Calculations on the point defect Os_i in Si (charge -1, spin 1/2, about D2d symmetry, nucleus: Os with 10 Si at 2.46 to 2.71 Å, part of the defect and with the most spin) with DD-PBE0 on HSE06 geometries (remark: transition-metal guests' couplings missed their lab check; the orbital term is left out, and may be large; the isotropic part lacks core polarization) yield a ¹⁸⁹Os anisotropic hyperfine parameter b (A_∥ = a + 2b) of -26.7 MHz.

With r²SCAN on HSE06 geometries, we obtain for the point defect Os_Si in quartz (SiO2) (No. 154) (charge +1, spin 1/2, about C2 symmetry, nucleus: Os with 4 O at 1.80 to 1.83 Å, part of the defect and with the most spin) (remark: transition-metal guests' couplings missed their lab check; the orbital term is left out, and may be large; the isotropic part lacks core polarization; in a test radical the isotropic part was over 25% off the all-electron value) a ¹⁸⁹Os anisotropic hyperfine parameter b (A_∥ = a + 2b) of -65.7 MHz.

Calculations on the point defect Os_Ga in InGaZnO4 (No. 10) (Ga and Zn ordered in rows, charge +2, spin 1/2, about Cs symmetry, nucleus: Os with 5 O at 1.82 to 2.06 Å, part of the defect and with the most spin) with PBEsol on HSE06 geometries (remark: transition-metal guests' couplings missed their lab check; the orbital term is left out, and may be large; the isotropic part lacks core polarization) yield a ¹⁸⁹Os anisotropic hyperfine parameter b (A_∥ = a + 2b) of -74.9 MHz.